Calculated properties

HISS predicts that N_O in a-InGaZnO₄ (at an O site originally bonded to Ga at 1.92 Å, Zn at 2.00 Å, Ga at 2.11 Å, In at 2.25 Å, Fermi level at the conduction band minimum, against ½N2 and ½O2) (remark: a learned potential made the glass; not checked against measurements, and a related check on crystals missed; a single hole may be bound too weakly; one site in one model) has an energy of formation for charge state 0 of 4.94 eV. RPBE//rev-vdW-DF2 gives Pt(111) slab with adsorbed atomic H (remark: the same calculation in rev-vdW-DF2 missed its lab check) a H₂(g)-referenced formation energy of -0.30 eV. RPBE//rev-vdW-DF2 predicts that the CH₃C(C)O adsorbate on Rh(111) (remark: the same calculation in rev-vdW-DF2 missed its lab check) has an energy of formation from CH₄(g), H₂O(g) and H₂(g) of 4.21 eV. rev-vdW-DF2 gives the CH₂CHC(O)CHCCHC adsorbate on Ni(111) (remark: this method missed its lab check) an energy of formation from CH₄(g), H₂O(g) and H₂(g) of 7.76 eV. r2SCAN+rVV10//rev-vdW-DF2 predicts that the BBr₂ adsorbate on W(110) (remark: the same calculation in rev-vdW-DF2 missed its lab check; some starts fell apart, so it may be short-lived) has an energy of formation from HBr(g), BH₃(g) and H₂(g) of -3.80 eV. r2SCAN+rVV10//rev-vdW-DF2 gives the amidinate species RuO(Me-amd) adsorbed on a (0001)-oriented ruthenium surface (Me-amd: N,N'-dimethylacetamidinate) (remark: the same calculation in rev-vdW-DF2 missed its lab check) a formation energy with Ru(s), CH₄(g), NH₃(g), H₂O(g) and H₂(g) as reference species of 3.98 eV. rev-vdW-DF2 gives cyclo[CCCHCHCH]* on Si-terminated Mo₃Si(110) (remark: this method missed its lab check) an E_f (vs. CH₄(g), H₂(g)) of 5.85 eV. rev-vdW-DF2 gives H_ad on the Si-terminated CoSi₂(111) slab already bearing 3.6 CO adsorbates per nm² (supercell area of 1.12 nm²) (remark: this method missed its lab check on clean surfaces) a H₂(g)-referenced formation energy of -0.17 eV and a shift in adsorption energy vs. the clean surface (positive if weaker) of 0.18 eV. optB88-vdW//rev-vdW-DF2 gives cyclo-C(CHCH₃)CHCHCHCHCH_ads at the Mo(111) surface (remark: the same calculation in rev-vdW-DF2 missed its lab check) an E_f (vs. CH₄(g), H₂(g)) of 5.51 eV. DFT (r2SCAN) predicts that the N_O defect in a-In-Ga-O (In/Ga = 2/1) (n-type limit (E_F at the CBM), chemical potentials set by ½N₂ and ½O₂, original first shell of the O site: Ga at 1.83 Å, In at 2.11 and 2.19 Å) (remark: a learned potential made the glass; not checked against measurements, and a related check on crystals missed; one site in one model) has an energy of formation for charge state +1 of 5.43 eV and an energy of formation for charge state -1 of 4.47 eV. optB88-vdW//rev-vdW-DF2 gives Ti(CH3C(CH2)CH3)(N(CH3)2)2Cl adsorbed on Al-terminated Al3Ti(110) (remark: the same calculation in rev-vdW-DF2 missed its lab check) a formation energy with Ti(s), CH₄(g), NH₃(g), HCl(g) and H₂(g) as reference species of 2.25 eV. RPBE//rev-vdW-DF2 gives MoNI3 adsorbed on Mo/N-terminated β-Mo2N(001) (remark: the same calculation in rev-vdW-DF2 missed its lab check; the program warned about an electronic state; some starts fell apart, so it may be short-lived) a ΔE_form (ref. Mo(s), HI(g), NH₃(g), H₂(g)) of -3.54 eV. optB88-vdW//rev-vdW-DF2 gives atomic H adsorbed on Ni/Si-terminated NiSi(111) precovered with 0.6 iPr-dad per nm² (1.54 nm² cell, iPr-dad: 1,4-diisopropyl-1,4-diazabutadiene) (remark: the same calculation in rev-vdW-DF2 missed its lab check on clean surfaces) a H₂(g)-referenced formation energy of -0.62 eV. DD-PBE0 predicts that an interstitial H2 molecule in amorphous In-Ga-Zn oxide (In:Ga:Zn = 3:1:1) (mean over sites beside voids, Fermi level at the conduction band minimum, against H2 gas) (remark: a learned potential made the glass; not checked against measurements) has a formation energy of molecular H₂ (q = 0) of 0.20 eV. HSE06 (relaxed in HSE06) gives substitutional F at the O site in a-InGaZnO with In:Ga:Zn = 5:1:3 (Fermi energy at the conduction band edge, ½F₂ and ½O₂ reference states, O site formerly bound to Ga (1.79 Å), Zn (1.88 Å), In (2.10 Å)) (remark: a learned potential made the glass; not checked against measurements; one site in one model) an energy of formation for charge state +1 of -1.25 eV. rev-vdW-DF2 predicts that Al(C2H5)2Cp adsorbed on Al/Co-terminated CoAl(110) (remark: this method missed its lab check) has a formation energy (against Al(C2H5)2Cp(g)) of -3.08 eV and an E_f [reference phases: Al(s), CH₄(g), H₂(g)] of 5.55 eV.